First-principles data

At the r2SCAN meta-GGA level, the 33° asymmetric boundary joining the (-7 7 -2) and (-5 5 -6) faces of two theta-CuAl2 grains (remark: may depend on the cell's size) shows an area-normalised excess volume of 0.15 Å, a d_min(Al-Al) of 2.60 Å, a closest Al-Cu approach of 2.37 Å and a d_min(Cu-Cu) of 2.38 Å. At the r2SCAN meta-GGA level, the asymmetric 48.9° grain boundary (1 -4 0)/(-10 -2 7) (Σ51) in L12 Zr3Al (remark: may depend on the cell's size) shows an area-normalised excess volume of 0.26 Å, a d_min(Al-Al) of 2.55 Å, a closest Al-Zr approach of 2.72 Å and a d_min(Zr-Zr) of 2.74 Å. According to r2SCAN meta-GGA, the asymmetric 60° grain boundary (0 -1 3)/(3 -2 3) in D023 Al3Zr has an area-normalised excess volume of 0.29 Å, a d_min(Al-Al) of 2.46 Å, a closest Al-Zr approach of 2.72 Å and a d_min(Zr-Zr) of 3.50 Å. According to r2SCAN meta-GGA, the asymmetric 52.2° grain boundary (5 -11 3)/(-5 -9 7) (Σ31) in fcc Al has an area-normalised excess volume of 0.25 Å and a d_min(Al-Al) of 2.55 Å. According to r2SCAN meta-GGA, the asymmetric 54.0° grain boundary (-2 -11 8)/(-4 -1 2) (Σ63) in CsCl-type RuAl (remark: a lower structure may exist) has an area-normalised excess volume of 0.32 Å, a d_min(Al-Al) of 2.49 Å, a closest Al-Ru approach of 2.35 Å and a d_min(Ru-Ru) of 2.52 Å. According to r2SCAN meta-GGA, the asymmetric 33.6° grain boundary (-2 -13 5)/(-3 -3 2) (Σ33) in bcc W has an area-normalised excess volume of 0.30 Å and a d_min(W-W) of 2.54 Å. At the r2SCAN meta-GGA level, the asymmetric 35.4° grain boundary (1 -4 1)/(-11 -4 5) (Σ27) in fcc Au shows an area-normalised excess volume of 0.31 Å and a d_min(Au-Au) of 2.68 Å.